Calculated properties

According to r2SCAN+D3(BJ), trigonal ordered Hf₀.₅Ti₀.₅SSe (P3̄m1, trigonal) has an energy of formation of -1.52 eV/atom. According to r²SCAN, Hf₂CS MAX phase (P6₃/mmc, hexagonal) (biaxial ε_∥ = -3%, (0001) plane) has a density of states within about 0.2 eV of the Fermi level of 0.157 states/eV per atom, an energy relative to the unstrained cell of 32.08 meV/atom and a mean in-plane stress, positive in tension of -12.07 GPa.